Crystal  Space group  System  Functional  Electron affinity χ [eV]
cesium hexafluoroplatinate(IV)  Fm$\bar{3}$m  (110) surface, 12.7 Å thin film  vdW-DF-C09  4.05